{"formula": "wurtzite beryllium selenide", "sg": "P63mc, no. 186", "xc": "LDA (VWN)", "remark": "doubtful: it includes the strain energy of another functional's geometry", "energy relative to the zinc blende structure [meV/atom]": 5.76}
{"formula": "aluminium phosphide", "sg": "P42/mnm, no. 136", "xc": "AM05", "remark": "doubtful: it includes the strain energy of another functional's geometry", "energy relative to the zinc blende structure [meV/atom]": 64.01}
{"formula": "NiAs-type BeTe", "sg": "P63/mmc", "xc": "LDA (VWN)", "remark": "doubtful: it includes the strain energy of another functional's geometry", "energy relative to the zinc blende structure [meV/atom]": 451.6}
{"formula": "cadmium(II) oxide", "sg": "Fm-3m, no. 225", "xc": "LDA", "remark": "doubtful: it includes the strain energy of another functional's geometry", "energy relative to the zinc blende structure [meV/atom]": -84.42}